Simulation summary

crystal; symmetry; method; one-dimensional rms displacement of Te atoms at 298 K [angstrom]; one-dimensional rms displacement of S atoms at 298 K [angstrom]
TeS2; C2; r2SCAN+rVV10; 0.135; 0.143